| formula | system | theory | remark | result |
|---|---|---|---|---|
| amorphous SiO2 with 4.1 OH/nm² | band of the wag of CH2 bonded to two C (one mode per cell) at the reacting site after the step O-H* + Si(nPr)(OMe)3 → O-Si(nPr)(OMe)2* + MeOH, simulation cell of 1.5 nm² | DFT-PBEsol | such values missed their lab check in r2SCAN+rVV10; one small patch, and a learned potential made the glass; the product may have lower forms | harmonic vibrational frequency 1309 cm-1 |
| otherwise H-passivated (110) surface of Si | band of the bend of SiH bonded to three Si (4 modes per cell) at the reacting site after the step SiH3CH3(g) → SiH2CH3* + H* (at two bonded surface atoms (bare Si and bare Si)), simulation cell of 1.3 nm² | DFT-PBEsol | the product may have lower forms | intensity-weighted harmonic frequency ΣI_iω_i/ΣI_i 601 cm-1 |